Calculated properties

DFT (PBEsol) run on RuCo4Rh4 [Cm] finished: volume = 12 Å³/atom
r2SCAN+SOC run on Pd2AuZn(1 1 0) [Fm-3m], film thickness 11.0 Å finished: work function = 4.9 eV